Computed values

[r2SCAN-D4//ωB97X-D3(BJ)] O⁺ fragment ion production via e⁻ + CHF₂O → CHF₂ + O⁺ + 2e⁻ in the gas phase, parent molecule: difluoromethoxy radical (remark: not checked against measurements): thermodynamic threshold energy at 0 K = 18.00 eV